* (0001) surface of β-Si3N4 terminated by NH2 (6.0 nm⁻²) and NH (6.0 nm⁻²), etch step (*N)2(*NH)Si(CH3) + HCl(g) → (*N)2(*NH)SiCl + CH4(g) (HCl replacing CH3), 1.50 nm² slab model: r2SCAN+rVV10 (remark: a proton is already shared or passed in the adsorbed state) ZPE correction to E_ads (before reaction) 0.14 eV
* MgO (100) surface, no adsorbates, ligand transfer O* + BBr3 → O-BBr2* + Br*, which hands Br to a top Mg atom (originally bonded to 5 O), A = 1.41 nm² per surface cell: r2SCAN+rVV10 zero-point energy correction to the pre-reaction adsorption energy 0.02 eV
* Ge(100)-(2×1):F with one F per dimer atom, etch step (*Ge)2(*GeF)GeF + F2(g) → (*Ge)(*GeF)GeF2 + *GeF (F2 breaking the Ge-Ge back bond), 1.28 nm² slab model: r2SCAN+rVV10 ZPE correction to E_ads (before reaction) 0.03 eV, ZPE correction to ΔE_rxn (product relative to separated reactants) 0.05 eV
* otherwise H-passivated 4H-SiC(000-1), reaction SiF4(g) → SiF3* + F* (dissociative adsorption) at two neighbouring top atoms (bare C and bare C), lateral cell area of 0.98 nm²: r2SCAN+rVV10 ΔZPE_ads before reaction 0.01 eV, ZPE(product) − ZPE(separated reactants) 0.04 eV